CdO in P3m1, #156, Al_Cd center (site 2 of 6), 1/24 substitution by BEEF-vdW (remark: doubtful: it includes the strain energy of another functional's geometry) → ΔE_sub -4.63 eV
Ba2MgAu4Si3 in P-4m2, #115, Al_Si center (4-fold site), 1/12 substitution by SOGGA (remark: doubtful: it includes the strain energy of another functional's geometry) → ΔE_sub -0.03 eV